Computed values

| Crystal | Space group | System | Method | Remark | Result |
|---|---|---|---|---|---|
| GeSiN2 | R3m, #160 | under biaxial strain of -1% in the (0001) plane | DFT (LDA) | - | volume 12.7 Å3/atom |
| CdZnO2 | R3m, #160 | under biaxial strain of +1.5% in the (10-10) plane | PET-MAD-S 1.6 (machine-learned potential) | without LO-TO splitting | highest phonon wavenumber at q = 0 (without LO–TO splitting) 542 cm⁻¹ |
| C15 Laves phase BaPd2 | - | - | RPBE | - | volume 23.2 Å3/atom |
| Ga4Se3S | R3m, #160 | - | PBE+D3(BJ) | - | directionally averaged hole effective mass (harmonic mean) 0.262 m₀ |
| PdNiSi | F-43m, #216 | - | SevenNet-l3i5 (machine-learned potential) | - | second-order elastic constant C11 164.6 GPa; second-order elastic constant C12 171.0 GPa; second-order elastic constant C44 -22.60 GPa |
| Pb2BiNbO6 | P4/mmm, #123 | - | DFT-PBE | - | density 8.642 g/cm3; mean NN distance 2.251 angstrom; unit-cell parameter a 4.280 angstrom; unit-cell parameter c 8.520 angstrom; mean Pb-site bond distance (CN = 12) 3.024 angstrom |
| SnReS3Se | P3m1 | - | optB88-vdW | - | volume 21.6 Å3/atom |
| RbNa2Ni2F7 | I4/mmm, #139 | - | PBE+U | - | E_form -2.66 eV atom⁻¹ |
| Fe2PtNi | Pmmm, #47 | in the Ru2PtNi lattice | DFT (LDA) | - | magnetization M 1.61 μB/atom |
| cadmoselite (cadmium selenide) | - | - | MACE-MPA-0 (machine-learned potential) | - | frequency of the lowest Γ-point optical mode (negative values denote imaginary frequencies) 34.80 cm⁻¹ |
| Li2OsFeN6 | R-3, #148 | - | r²SCAN+rVV10 | doubtful: it includes the strain energy of another functional's geometry | E_form 0.70 eV atom⁻¹ |
| tin telluride | - | 2D slab | DFT-PBEsol | - | frequency of the lowest Γ-point optical mode (negative values denote imaginary frequencies) 17.36 cm⁻¹ |
| Bi5AsSe3Te3 | P3m1, #156 | - | GFN1-xTB (tight binding) | without LO-TO splitting | highest phonon wavenumber at q = 0 (without LO–TO splitting) 224 cm⁻¹ |
| Hf3Zr3Al6C10 | P3m1, #156 | - | DFT-r2SCAN | - | E_form -0.78 eV atom⁻¹ |
| CdSnSb2 | R3m, #160 | uniaxial [1-100] strain of +0.75% | DFT-PBEsol | - | unit-cell parameter a 4.644 angstrom; unit-cell parameter c 22.23 angstrom; density 5.728 g/cm3; mean NN distance 2.783 angstrom; minimum first-shell coordination distance d_min of Sb 2.733 angstrom; longest Sb bond length in the first coordination shell 2.924 angstrom |
| InAlNSb | P3m1, #156 | uniaxial [0001] strain of -1% | PET-OMat-S (machine-learned potential) | - | E_strain 0.757 meV per atom; uniaxial stress σ (positive in tension) -1.099 GPa |
| Zn7S5Se2 | I-4m2 | - | DFT-r2SCAN | doubtful: it includes the strain energy of another functional's geometry | E_form -0.93 eV atom⁻¹ |
| HfTiGeSi3 | C2, #5 | uniaxial [100] strain of +1% | PET-OMAD-S (machine-learned potential) | - | volume 15.4 Å3/atom |
| ZrNbCN | P4/mmm, #123 | - | DFT-PBEsol | - | Debye characteristic temperature from elastic data 723.7 K |
| Al2AsSb | R3m, #160 | - | DFT-PBE | - | frequency of the lowest Γ-point optical mode (negative values denote imaginary frequencies) 61.69 cm⁻¹ |
| LuYAg6 | R-3m, #166 | - | MACE-MPA-0 (machine-learned potential) | - | E_form -0.23 eV atom⁻¹ |
| Pd4GeSi | P-6m2, #187 | at 3 GPa | SCAN | - | DOS within ~0.2 eV of EF 0.455 states/eV per atom |
| Al2TaVO8 | P2, #3 | - | DFT-r2SCAN | - | electron effective mass m* 3.23 m₀ |
| YGa2AlN4 | P2/m, #10 | in the YSc2AlN4 lattice | DFT (LDA) | - | theoretical direct gap Eg,dir 1.064 eV |